Computed values

[r²SCAN] SrTiSiO5 (C2/c): nearest neighbours (Si–O) = 1.64 Å, nearest neighbours (Ti–O) = 1.86 Å, nearest neighbours (Sr–O) = 2.41 Å
[r²SCAN] NiAs-type manganese selenide (P6_3/mmc), for T = 300 K: lattice thermal conductivity = 2.7 W/(m K), isotopically pure lattice thermal conductivity = 2.8 W/(m K), lattice thermal conductivity in 100 nm grains = 2.3 W/(m K), lattice thermal diffusivity = 1.4 mm²/s, isochoric heat capacity = 2.02 MJ/(m³ K), heat capacity weighted anharmonic linewidth percent of frequency = 3.6
[r2SCAN+rVV10] copper(II) thiocyanate (Cu(SCN)2) (P-1): highest phonon frequency = 2190 cm-1, highest longitudinal phonon frequency at gamma = 2183 cm-1, mean phonon frequency = 476 cm-1, Debye temperature of the mean phonon frequency = 913 K, widest phonon gap = 1299 cm-1, zero point energy = 88.5 meV/atom
[r2SCAN+rVV10] SbTeSe (C2/m), for T = 300 K: frequency below which heat is carried (50%) = 26 cm-1, frequency below which heat is carried (90%) = 67 cm-1